When tetragonal Ba2F2BrCl in No. 99 (1 + 1 superlattice) is calculated with revPBE, the mean electron mass is 0.60 electron masses.
We ran r2SCAN+D3(BJ)-ATM on rhombohedral KLiTaNbO6 in No. 146 (1 + 1 superlattice) (remark: doubtful: the result may have an error that comes from the set-up or the analysis) and found that its mean electron mass is 1.01 electron masses.
We ran GGA-PBEsol on orthorhombic Na2Mg2SbAs in No. 49 (2 + 2 superlattice) and found that its mean electron mass is 0.12 electron masses.
We ran GGA-PBEsol on trigonal MgZnS2 in No. 156 and found that its mean electron mass is 0.20 electron masses.
When NaAgAu2O2 in Cmme (1 + 1 superlattice) is calculated with AM05, the mean electron mass is 0.92 electron masses.
When tetragonal MgCdZn2O4 in No. 115 (1 + 1 superlattice) is calculated with mBJ, the mean electron mass is 0.40 electron masses.
We ran GGA-PBE on Hf2SnSiO8 in Pc (2 + 2 superlattice) and found that its mean electron mass is 0.45 electron masses.
We ran GGA-PBE on rhombohedral Al2InGaP2As2 in No. 160 (2 + 2 superlattice) and found that its mean electron mass is 0.10 electron masses.
When monoclinic MgZnSn2O6 in No. 6 (2 + 2 superlattice) is calculated with GGA-PBEsol, the mean electron mass is 0.15 electron masses.
We ran r2SCAN meta-GGA on CdZn3Se2Te2 in P3m1 and found that its mean electron mass is 0.11 electron masses.
We ran GGA-PBE on orthorhombic ScTaO4 in No. 65 (remark: doubtful) and found that its mean electron mass is 0.87 electron masses.
When rhombohedral As2FeGaO6 in No. 160 is calculated with GGA-PBE (remark: not the ground state; doubtful), the mean electron mass is 2.21 electron masses.